Simulation summary

r2SCAN gives Ba7Ga2(PO4)6 (R3) a formation energy of -2.91 eV per atom. HSE06 gives PbBi<sub>2</sub>S<sub>4</sub> (R-3m, #166) a calculated band gap of 1.52 eV.